Calculations on Zn₆S₅Te (Cm) (uniaxial strain ∥ [100]: +1%) with PET-OMAD-S (machine-learned potential) yield a cell volume per atom of 21 Å3/atom.
Calculations on PtCu₃Al₆ (Pm) (uniaxial strain ∥ [001]: -1%) with PBEsol yield a cell volume per atom of 15 Å3/atom.
Calculations on Sr₂TiCoO₆ (P4/mmm) (uniaxial strain ∥ [001]: +3%) with PBEsol yield a cell volume per atom of 11 Å3/atom.
With SevenNet-0 (machine-learned potential), we obtain for rock-salt scandium bismuthide (Fm3̄m) a cell volume per atom of 28 Å3/atom.